Calculated properties

Co at the Σ3(111)[1-10] symmetric tilt CTB of fcc Ir, substitutional at Ir site, 1.3 solute atoms/nm² | DFT (PBEsol) | magnetic moment of the Co solute: 1.38 μB